* baddeleyite (ZrO₂), nearest-neighbor Ti_Zr–La_Zr pair, charge -2, spin 1/2, about C1 symmetry, nucleus: O with 1 Ti at 2.02 Å and 2 Zr at 2.02 to 2.14 Å, 2.02 Å from the atom with the most spin: DD-PBE0 on HSE06 geometries ¹⁷O hyperfine coupling (Axx + Ayy + Azz)/3 2.32 MHz, anisotropic ¹⁷O hyperfine coupling constant b (A∥ = a + 2b) -1.68 MHz, CQ(¹⁷O) -0.54 MHz, local spin population from Voronoi analysis 0.010 electrons
* β-Ga2O3 in C2/m, Fe on Ga's site next to Zn on Ga's site, charge +1, spin 3/2, on the Ga site with 4 O at a mean 1.84 Å and the Ga site with 6 O at a mean 2.00 Å, about C1 symmetry, nucleus: O with 1 Fe at 1.81 Å and 2 Ga at 1.93 to 2.07 Å, 1.81 Å from the atom with the most spin: PBEsol on HSE06 geometries (remark: the ground state is unsure) ¹⁷O hyperfine coupling (Axx + Ayy + Azz)/3 -4.66 MHz, anisotropic ¹⁷O hyperfine coupling constant b (A∥ = a + 2b) 6.10 MHz, CQ(¹⁷O) -4.82 MHz, local spin population from Voronoi analysis 0.160 electrons
* monoclinic HfO2 in P21/c, Mg on Hf's site next to N on O's site, charge 0, spin 1/2, on the O site with 3 Hf at a mean 2.08 Å, about C1 symmetry, nucleus: O with 3 Hf at 2.14 to 2.18 Å and 1 Mg at 2.29 Å, 2.67 Å from the atom with the most spin: DD-PBE0 on HSE06 geometries ¹⁷O hyperfine coupling (Axx + Ayy + Azz)/3 -7.15 MHz, anisotropic ¹⁷O hyperfine coupling constant b (A∥ = a + 2b) -3.37 MHz, local spin population from Voronoi analysis 0.019 electrons
* alpha-Al₂O₃, nearest-neighbor Mg_Al–C_Al pair, charge -1, spin 1/2, about C1 symmetry, nucleus: O with 1 C at 1.40 Å and 3 Al at 1.93 to 2.23 Å, 1.4 Å from the atom with the most spin: PBEsol on HSE06 geometries ¹⁷O hyperfine coupling (Axx + Ayy + Azz)/3 -33.2 MHz, anisotropic ¹⁷O hyperfine coupling constant b (A∥ = a + 2b) -11.9 MHz, CQ(¹⁷O) -8.87 MHz, local spin population from Voronoi analysis 0.068 electrons
* HfZrO4 in Pc, Ga on Hf's site next to Sc on Hf's site, polar orthorhombic phase, Hf and Zr in alternate (001) planes, charge -1, spin 1/2, about C1 symmetry, nucleus: O with 1 Sc at 2.05 Å, 1 Zr at 2.11 Å and 1 Hf at 2.17 Å, 2.69 Å from the atom with the most spin: r2SCAN on HSE06 geometries (remark: this charge is never the stable one; in a test radical the isotropic part was over 25% off the all-electron value) ¹⁷O hyperfine coupling (Axx + Ayy + Azz)/3 -17.0 MHz, anisotropic ¹⁷O hyperfine coupling constant b (A∥ = a + 2b) -13.9 MHz
* HfSiO₄ in I4₁/amd, nearest-neighbor V_Hf–P_Si pair, charge 0, spin 1/2, about C1 symmetry, nucleus: O with 1 Si at 1.70 Å and 1 Hf at 2.36 Å, with the most spin: PBEsol on HSE06 geometries (remark: this charge is never the stable one) ¹⁷O hyperfine coupling (Axx + Ayy + Azz)/3 -17.3 MHz, anisotropic ¹⁷O hyperfine coupling constant b (A∥ = a + 2b) -92.7 MHz, CQ(¹⁷O) -9.61 MHz, local spin population from Voronoi analysis 0.636 electrons
* rutile TiO₂ in P4₂/mnm, point defect Tc_Ti, charge -2, spin 3/2, about Cs symmetry, nucleus: O with 2 Ti at 1.87 to 2.01 Å and 1 Tc at 1.97 Å, 1.97 Å from the atom with the most spin: r2SCAN on HSE06 geometries (remark: this charge is never the stable one; in a test radical the isotropic part was over 25% off the all-electron value) ¹⁷O hyperfine coupling (Axx + Ayy + Azz)/3 1.02 MHz, anisotropic ¹⁷O hyperfine coupling constant b (A∥ = a + 2b) 0.55 MHz
* quartz-type GeO₂, point defect Mg_Ge, charge +2, spin 2, about C1 symmetry, nucleus: O with 1 Ge at 1.80 Å, with the most spin: PBEsol on HSE06 geometries (remark: a lower, rearranged state exists; the ground state is unsure; another electronic state than HSE06's) ¹⁷O hyperfine coupling (Axx + Ayy + Azz)/3 -9.05 MHz, anisotropic ¹⁷O hyperfine coupling constant b (A∥ = a + 2b) -20.6 MHz, CQ(¹⁷O) -7.50 MHz, local spin population from Voronoi analysis 1.079 electrons